First-principles data

When V2O2IBr in Pmm2, no. 25 is calculated with r²SCAN+U+rVV10, the net magnetic moment is 0.00 μB per atom.